Computed values

crystal  system  method  remark  result
clean (100) surface of TiN  reaction [C4H7O2]* + Ru(tmm)(CO)3 → [C4H7O2]Ru(tmm)(CO)2* + CO (Ru(tmm)(CO)3 = tricarbonyl(trimethylenemethane)ruthenium) at a full inhibitor layer of butanoic acid (bound by nPrCOOH → C4H7O2* + ½ H2; 5.6 per nm²), 1.78 nm² surface unit cell, gas-phase pressure of 10 Pa  transition-state theory on optB88-vdW//r²SCAN+rVV10  not checked against measurements; from a constrained structure, not a true saddle; its electronic state is in doubt; the final products' energy is unknown; with estimated vibrations  log10 of net reaction events per site per second at 150 °C, disregarding competing reactions -84.9; log10 of net reaction events per site per second at 250 °C, disregarding competing reactions -69.1; log10 of net reaction events per site per second at 350 °C, disregarding competing reactions -58.4
a-HfO₂ slab with 6.7 surface OH per nm²  reaction O-H* + HfCl4 → O-HfCl3* + HCl at a full inhibitor layer of 1,2,4-triazole (bound by triazole + OH* → C2H2N3* + H2O; 4.2 per nm²), less one molecule per cell,, 1.19 nm² surface unit cell, gas-phase pressure of 10 Pa  transition-state theory on rev-vdW-DF2//r²SCAN+rVV10  not checked against measurements; an unconfirmed saddle; one patch of a glass that a learned potential made; other bonds change too; with estimated vibrations  log10 of net reaction events per site per second at 150 °C, disregarding competing reactions -1.2; log10 of net reaction events per site per second at 250 °C, disregarding competing reactions -0.1; log10 of net reaction events per site per second at 350 °C, disregarding competing reactions -0.2
bare Ru(0001)  reaction Ru(acac)2(CO)2 → Ru(acac)2(CO)* + CO* (Ru(acac)2(CO)2 = bis(acetylacetonato)dicarbonylruthenium) at a full inhibitor layer of acetic acid (bound by AcOH → C2H3O2* + ½ H2; 7.6 per nm²), 1.57 nm² cell, gas at 10 Pa  transition-state theory on optB88-vdW//r²SCAN+rVV10  not checked against measurements; from a constrained structure, not a true saddle; its electronic state is in doubt; the final products' energy is unknown; the inhibitors move aside, over an unknown barrier; with estimated vibrations  log10 of net reaction events per site per second at 150 °C, disregarding competing reactions -64.3; log10 of net reaction events per site per second at 250 °C, disregarding competing reactions -52.7; log10 of net reaction events per site per second at 350 °C, disregarding competing reactions -44.7
bare W(110)  reaction C6H5S* + H2O → PhSH + OH* at a full inhibitor layer of benzenethiol (bound by PhSH → C6H5S* + ½ H2; 2.0 per nm²), 1.48 nm² cell, gas at 10 Pa  transition-state theory on optB88-vdW//r²SCAN+rVV10  r2SCAN+rVV10 missed its lab check on layers' densities and losses; the loss may only thin the layer  log10 of net reaction events per site per second at 150 °C, disregarding competing reactions -27.2; log10 of net reaction events per site per second at 250 °C, disregarding competing reactions -20.5; log10 of net reaction events per site per second at 350 °C, disregarding competing reactions -16.0; log10 of net reaction events per site per second at 450 °C, disregarding competing reactions -12.7
bare (111) face of copper  reaction SiH3(NSi2H6) → SiH3* + NSi2H6* at a full inhibitor layer of aniline (bound by aniline → C6H6N* + ½ H2; 5.4 per nm²), 1.48 nm² surface unit cell, gas-phase pressure of 10 Pa  transition-state theory on rev-vdW-DF2//r²SCAN+rVV10  not checked against measurements; from a constrained structure, not a true saddle; the final products' energy is unknown; the top may be a constrained point on the way into the layer; with estimated vibrations  log10 of net reaction events per site per second at 150 °C, disregarding competing reactions -59.9; log10 of net reaction events per site per second at 250 °C, disregarding competing reactions -48.5; log10 of net reaction events per site per second at 350 °C, disregarding competing reactions -40.7
amorphous SiO2 with 4.1 OH per nm²  reaction O-H* + Ru(EtCp)2 → O-Ru(EtCp)* + EtCpH (Ru(EtCp)2 = bis(ethylcyclopentadienyl)ruthenium) at a full inhibitor layer of (dimethylamino)dimethyl(3,3,3-trifluoropropyl)silane (bound by SiMe2(C2H4CF3)(NMe2) + H* → SiC5H10F3* + C2H7N; 2.1 per nm²), 1.45 nm² cell, gas at 10 Pa  transition-state theory on HSE06-D3(BJ)//r²SCAN+rVV10  not checked against measurements; an unconfirmed saddle; one patch of a glass that a learned potential made; the separated products may be too high; the slab has a lower form; with estimated vibrations  log10 of net reaction events per site per second at 150 °C, disregarding competing reactions -33.3; log10 of net reaction events per site per second at 250 °C, disregarding competing reactions -27.6; log10 of net reaction events per site per second at 350 °C, disregarding competing reactions -23.7
hydroxyl-covered hexagonal La₂O₃(0001) (OH coverage 10.0 nm⁻²)  reaction [C6H6N]* + MoO2Cl2 → Cl* + [C6H6N]MoO2Cl at a full inhibitor layer of aniline (bound by aniline + OH* → C6H6N* + H2O; 3.3 per nm²), less one molecule per cell,, 1.20 nm² surface unit cell, gas-phase pressure of 10 Pa  transition-state theory on rev-vdW-DF2//r²SCAN+rVV10  not checked against measurements; from a constrained structure, not a true saddle; the products lie above the transition state; the slab has a lower form; the surface has many forms, and lower ones may exist; with estimated vibrations  log10 of net reaction events per site per second at 250 °C, disregarding competing reactions 4.2; log10 of net reaction events per site per second at 400 °C, disregarding competing reactions 4.2; log10 of net reaction events per site per second at 550 °C, disregarding competing reactions 4.0
bare (111) face of iridium  reaction RuCp2 → Ru(C5H5)* + C5H5* (RuCp2 = bis(cyclopentadienyl)ruthenium), 1.02 nm² surface unit cell, gas-phase pressure of 10 Pa  transition-state theory on rev-vdW-DF2//r²SCAN+rVV10  this method missed its lab check on sticking probabilities; crowded by its periodic images; from a constrained structure, not a true saddle; the adsorbed molecule has a nearly broken bond; with estimated vibrations  log10 of net reaction events per site per second at 150 °C, disregarding competing reactions -4.9; log10 of net reaction events per site per second at 250 °C, disregarding competing reactions -1.4; log10 of net reaction events per site per second at 350 °C, disregarding competing reactions 0.9; log10 of net reaction events per site per second at 450 °C, disregarding competing reactions 2.3
a-Al₂O₃ slab with 7.2 surface OH per nm²  reaction O-H* + MoCl5 → O-MoCl4* + HCl at a full inhibitor layer of octylphosphonic acid (bound by OctPO3H2 → OctPO3H2*; 4.5 per nm²), less one molecule per cell,, 1.11 nm² surface unit cell, gas-phase pressure of 10 Pa  transition-state theory on rev-vdW-DF2//r²SCAN+rVV10  not checked against measurements; a product has no bond to the surface, and might desorb; a surface atom is drawn up, over an unknown barrier; from a constrained structure, not a true saddle; one patch of a glass that a learned potential made; the reference layer relaxed to a lower form; the slab has a lower form; the true top may be higher; with estimated vibrations  log10 of net reaction events per site per second at 250 °C, disregarding competing reactions -8.0; log10 of net reaction events per site per second at 400 °C, disregarding competing reactions -6.8; log10 of net reaction events per site per second at 550 °C, disregarding competing reactions -5.9
bare Co(0001)  reaction [C5H14NSi]* + CoCp(CO)2 → C5H5* + [C5H14NSi]Co(CO)2* (CoCp(CO)2 = dicarbonyl(cyclopentadienyl)cobalt) at a full inhibitor layer of (dimethylamino)trimethylsilane (bound by SiMe3(NMe2) → SiC5H14N* + ½ H2; 2.0 per nm²), 1.47 nm² cell, gas at 10 Pa  transition-state theory on optB88-vdW//r²SCAN+rVV10  not checked against measurements; from a constrained structure, not a true saddle; with estimated vibrations  log10 of net reaction events per site per second at 150 °C, disregarding competing reactions -21.7; log10 of net reaction events per site per second at 250 °C, disregarding competing reactions -15.1; log10 of net reaction events per site per second at 350 °C, disregarding competing reactions -11.7
hydroxylated monoclinic ZrO₂ (-111) surface with a bridging OH density of 4.5 nm⁻²  reaction [C5H7O2]* + Zr(NMe2)4 → NMe2* + [C5H7O2]Zr(NMe2)3* (Zr(NMe2)4 = tetrakis(dimethylamido)zirconium) at a full inhibitor layer of acetylacetone (enol) (bound by Hacac + OH* → C5H7O2* + H2O; 3.0 per nm²), 1.33 nm² surface unit cell, gas-phase pressure of 10 Pa  transition-state theory on rev-vdW-DF2//r²SCAN+rVV10  not checked against measurements; a higher saddle may lie on the way; an unconfirmed saddle; other bonds change too; the product can fall back, so it assumes a further step that takes 1 s; with estimated vibrations  log10 of net reaction events per site per second at 150 °C, disregarding competing reactions -43.5; log10 of net reaction events per site per second at 250 °C, disregarding competing reactions -39.3; log10 of net reaction events per site per second at 350 °C, disregarding competing reactions -36.4
Si0.5Ge0.5(100), with OH on each dimer's Si and H on its Ge, on alternate sides of the row  reaction Ru(tmm)(CO)3 → Ru(tmm)(CO)2* + CO (Ru(tmm)(CO)3 = tricarbonyl(trimethylenemethane)ruthenium) at a full inhibitor layer of (dimethylamino)trimethylsilane (bound by SiMe3(NMe2) + H* → SiC3H9* + C2H7N; 3.3 per nm²), 1.22 nm² cell, gas at 10 Pa  transition-state theory on ωB97M-V//r²SCAN+rVV10  not checked against measurements; from a constrained structure, not a true saddle; one random arrangement of the alloy; the final products' energy is unknown; with estimated vibrations  log10 of net reaction events per site per second at 150 °C, disregarding competing reactions -70.1; log10 of net reaction events per site per second at 250 °C, disregarding competing reactions -57.1; log10 of net reaction events per site per second at 350 °C, disregarding competing reactions -48.1
bare c-TaN(100) (distorted)  reaction C4H12NSi* → CH3* + C3H9NSi* at a full inhibitor layer of bis(dimethylamino)dimethylsilane (bound by SiMe2(NMe2)2 → SiC4H12N* + C2H6N*; 1.3 per nm²), surface cell area 1.54 nm²  transition-state theory on r²SCAN+rVV10  this method missed its lab check on layers' densities and losses; a structure isn't fully relaxed; faster ways of decomposing weren't searched; its electronic state is in doubt; the ideal slab's distortion is peculiar to this cell; the product can fall back, so it assumes a further step that takes 1 s; the products may lie far above their lowest places; with estimated vibrations  log10 of net reaction events per site per second at 150 °C, disregarding competing reactions -5.3; log10 of net reaction events per site per second at 250 °C, disregarding competing reactions -3.2; log10 of net reaction events per site per second at 350 °C, disregarding competing reactions -2.8; log10 of net reaction events per site per second at 450 °C, disregarding competing reactions -2.5
(110) face of silicon in which every outermost atom carries one hydrogen atom  reaction Si-H* + HfCp(NMe2)3 → Si-Hf(NMe2)3* + CpH (HfCp(NMe2)3 = (cyclopentadienyl)tris(dimethylamido)hafnium), 1.25 nm² surface unit cell, gas-phase pressure of 10 Pa  transition-state theory on r²SCAN+rVV10  this method missed its lab check on sticking probabilities; with estimated vibrations  log10 of net reaction events per site per second at 150 °C, disregarding competing reactions -24.5; log10 of net reaction events per site per second at 250 °C, disregarding competing reactions -20.3; log10 of net reaction events per site per second at 350 °C, disregarding competing reactions -17.5; log10 of net reaction events per site per second at 450 °C, disregarding competing reactions -15.4